Computed values

BaAlSiF(100) (P4/nmm), film 8.4 angstroms in thickness by HISS -> electron affinity 3.1 eV